| Formula | System | Theory | Remark | lg θeq for molecular adsorption at 250 °C, with no reactions considered |
|---|---|---|---|---|
| W (110), bare | bis(cyclopentadienyl)dihydridomolybdenum adsorbed on a full inhibitor layer of aniline (bound by aniline → C6H6N* + ½ H2; 2.0 per nm²), 1.48 nm² supercell, gas pressure 10 Pa | transition-state theory on rev-vdW-DF2//r²SCAN+rVV10 | not checked against measurements; with estimated vibrations | -1.9 |
| amorphous SiO2 with 4.1 OH/nm² | bis(ethylcyclopentadienyl)ruthenium adsorbed on a full inhibitor layer of bis(dimethylamino)dimethylsilane (bound by SiMe2(NMe2)2 + H* → SiC4H12N* + C2H7N; 2.1 per nm²), less one molecule per cell,, 1.45 nm² supercell, gas pressure 10 Pa | transition-state theory on ωB97M-V//r²SCAN+rVV10 | not checked against measurements; one patch of a glass that a learned potential made; the reference layer relaxed to a lower form; the slab has a lower form; with estimated vibrations | -4.4 |
| β-Si3N4(0001) with surface group densities of 6.0 nm⁻² (OH) and 6.0 nm⁻² (NH) | tetrakis(dimethylamido)hafnium adsorbed on a full inhibitor layer of (dimethylamino)trimethylsilane (bound by SiMe3(NMe2) + H* → SiC3H9* + C2H7N; 2.0 per nm²), 1.50 nm² supercell, gas pressure 10 Pa | transition-state theory on optB88-vdW//r²SCAN+rVV10 | not checked against measurements; the slab has a lower form; with estimated vibrations | -9.2 |
| bare Ru(0001) | (cyclopentadienyl)tris(dimethylamido)hafnium adsorbed on a full inhibitor layer of 1,2,4-triazole (bound by triazole → C2H3N3*; 3.8 per nm²), less one molecule per cell,, 1.57 nm² cell, gas at 10 Pa | transition-state theory on rev-vdW-DF2//r²SCAN+rVV10 | not checked against measurements; with estimated vibrations | -6.1 |
| amorphous HfO2 with 6.7 OH/nm² | butylamine adsorbed, 1.19 nm² supercell, gas pressure 10 Pa | transition-state theory on optB88-vdW//r²SCAN+rVV10 | not checked against measurements; one patch of a glass that a learned potential made | -0.6 |
| Mo (110), bare | bis(ethylbenzene)molybdenum adsorbed on a full inhibitor layer of pyridine (bound by pyridine → C5H4N* + ½ H2; 4.6 per nm²), 1.54 nm² supercell, gas pressure 10 Pa | transition-state theory on rev-vdW-DF2//r²SCAN+rVV10 | not checked against measurements; a structure isn't fully relaxed; with estimated vibrations | -8.9 |
| amorphous Al2O3 with 7.2 OH/nm² | bis(tert-butylimido)bis(dimethylamido)molybdenum adsorbed on a full inhibitor layer of bis(dimethylamino)dimethylsilane (bound by SiMe2(NMe2)2 + H* → SiC4H12N* + C2H7N; 1.8 per nm²), 1.11 nm² supercell, gas pressure 10 Pa | transition-state theory on ωB97M-V//r²SCAN+rVV10 | not checked against measurements; crowded by its periodic images; one patch of a glass that a learned potential made; the slab has a lower form; with estimated vibrations | -8.7 |